First-principles data

Hf4AlC2Sb (P-6m2), Cd_{Sb} defect, 1 in 4; PBEsol; density of states within about 0.4 eV of the Fermi level 0.329 states/eV per atom
Sr6RhGa2 (P-62m), (10-10) facet, 7.6 Å film; r²SCAN+SOC (remark: doubtful: it includes the strain energy of another functional's geometry); surface energy 0.52 J/m²
Y2PdGe (P21/m), (001) facet, 14.5 Å film; optB88-vdW; density of states within about 0.2 eV of the Fermi level 0.422 states/eV per atom
IrCo4Al5 (P4/mmm), (110) surface, 6.1 Å film; r2SCAN; surface energy 2.40 J/m²
Heusler YAg2In, (110) facet, 4.9 Å film; HISS; computed band gap 0.00 eV
Fe10Si, slab model of the (100) surface, about 10 Å thick, with Co for the outermost Fe; PBEsol; magnetic moment 2.05 μB per atom
InMnF3 (C2/m), (100) facet, 16.2 Å film; HSE06 (remark: not the ground state); largest spin moment on one atom 4.399 μB
VPd3 (Pm-3m); PBEsol+DMFT (remark: not the ground state); largest lasting moment of a d shell in the paramagnet 1.731 μB; largest instantaneous moment of a d shell 2.443 μB